Compound	Space group	Case	Functional	Remark	Net moment [μB/atom]
USbTe	P4/nmm	(1 0 0) slab, 10.6 Å thin film	DFT-r2SCAN	-	0.9
L10 NiCo	-	(1 1 0) slab, 3.4 Å thin film	r2SCAN+SOC	-	1.4
Ta6Mo5Co	Immm	(001) surface, 6.7 Å film	optPBE-vdW	-	0.1
CoFe3Ta2	-	(10-10) thin film, roughly 12 angstroms thick, using the ordered phase's crystallographic axes	HSE03	-	1.4
Mn4TiZr	-	(10-10) thin film, around 12 angstroms thick, outermost manganese swapped out for cobalt	DFT-r2SCAN	doubtful	0.9
Ni5FeMn4	P4/mmm	(1 1 0) slab, 7.7 Å thin film	DFT-r2SCAN	-	2.3
NiPdCo4	P3m1	(11-20) slab, 6.3 Å thin film	DFT-PBEsol	-	1.4
WFePt2	P4/mmm	(110) surface, 7.7 Å film	DFT-r2SCAN	-	0.9
Cr2O3	Immm	(010) surface, 7.7 Å film	DFT-r2SCAN	not the ground state	1.2
FeCa4O5	I4/m	(1 0 0) slab, 14.7 Å thin film	DFT-r2SCAN	-	0.4
Ir2NiO6	P42/mnm	(001) surface, 18.5 Å film	HSE12s	-	0.3
Al4Cu2Fe	R-3m	(0001) slab, 19.7 Å thin film	PBEsol+SOC	-	0.1
Zn3CuCdMgO6	P3	-	DFT-r2SCAN	-	0.1
In2Co	Fddd	(0 1 0) slab, 7.0 Å thin film	HSEsol	-	0.5
rhombohedral holmium oxyfluoride	-	-	TASK	-	1.3
Cs2FeF4	I4/mmm	-	PBE0	-	0.6
MnAsSe4	C2/m	nanosheet, 2-layer	DFT-HSE06	-	0.4
NiLi2O2	-	(0001) thin film, roughly 10 angstroms thick	DFT-HSE06	-	0.4
Na2MoCl6	P-31m	-	DFT-r2SCAN	-	0.2
AlFe5V4	P4/mmm	-	DFT-r2SCAN	doubtful	0.3
MoGe2O6	C2/c	(001) surface, 7.9 Å film	DFT-HSE06	-	0.1
RhSr2BaO5	Immm	(1 0 0) slab, 7.6 Å thin film	DFT-HSE06	-	0.1
MnPt3O8	R-3m	-	r2SCAN+rVV10	not the ground state	0.2
SnPdU	P63/mmc	(10-10) slab, 12.8 Å thin film	PBEsol+D3(BJ)	-	0.9
Fe4Se3S3	R32	-	v2-sregTM	-	0.2
Mn2As	F-43m	(110) surface, 3.9 Å film	DFT-HSE06	-	2.9
Cs2RuCl6 (cesium hexachlororuthenate(IV))	Fm-3m	(1 1 0) slab, 10.7 Å thin film	HISS	-	0.2
Hf2VTe6	C2/m	-	DFT-r2SCAN	-	0.2
GaNi3Mn	-	(110) thin film, thickness ≈ 8 Å, indices referred to the ordered cell, Pd substituted for the outermost Ni	HISS	-	1.1
CoIr3Ru	C2/m	-	DFT (LDA)	-	0.3
Co2Pd3Ni4	C2/m	(001) surface, 11.0 Å film	DFT (LDA)	-	0.8
VCrPt2	P4/mmm	-	DFT (LDA)	doubtful	0.2